gaseous Si(CF3)Cl, name: chloro(trifluoromethyl)silicon
functional: ωB97M-V//ωB97X-D3(BJ)
fraction of the vertically ionized orbital outside the occupied free-atom shells: 5 %
√⟨r²⟩ of the orbital emptied upon vertical ionization: 1.8 Å

gaseous W(SiMe3)F5, name: pentafluoro(trimethylsilyl)tungsten
functional: ωB97M-V//ωB97X-D3(BJ)
fraction of the vertically ionized orbital outside the occupied free-atom shells: 6 %
√⟨r²⟩ of the orbital emptied upon vertical ionization: 1.9 Å